Calculated properties

Crystal & System & Functional & Remark & Result \\
\hline
clean Ru(0001) & surface Ru atom (bonded to 9 Ru, and to N of the adsorbate; 0.4 Å above the adsorbate-free surface's top heavy atom) beside reacted NF3 (split into N (on Ru) and 3 × F (on Ru)), adsorption density 0.99 nm⁻² & PBEsol ΔSCF on r2SCAN+rVV10 geometries & its lab check passed, but had no case like this; other products may be lower & E$_{B}$(Ru 3d5/2) (E$_{F}$ = 0, calibrated to one experimental line) 280.87 eV; Ru 3d5/2 CLS relative to the substrate component 0.88 eV \\
clean RuAl(110) & surface Ru atom (bonded to H, 6 Al and 4 Ru, and to C of the adsorbate; 0.1 Å above the adsorbate-free surface's top heavy atom; one of 2 alike) beside intact adsorbed (2,4-dimethylpentadienyl)(ethylcyclopentadienyl)ruthenium, adsorption density 1.00 nm⁻² & PBEsol ΔSCF on r2SCAN+rVV10 geometries & its lab check passed, but had no case like this; partly dissociated, with a bond stretched by over 18%; its calibration, in a metal, may not carry over & E$_{B}$(Ru 3d5/2) (E$_{F}$ = 0, calibrated to one experimental line) 278.79 eV \\